Calculated properties

BaAlGe (space group P-6m2, No. 187) / optB88-vdW / density of states within about 0.4 eV of the Fermi level 0.539 states/eV per atom
Ba4SiGe3O12 (space group P1, No. 1) / r²SCAN0 / calculated band gap 6.6 eV
CaC2-II, (0 1 0) slab, film thickness 6.1 Å / PBEsol / ionization potential 4.9 eV
Zr2SiGe3 (space group Cm, No. 8) / PBE / density of states within about 0.4 eV of the Fermi level 0.268 states/eV per atom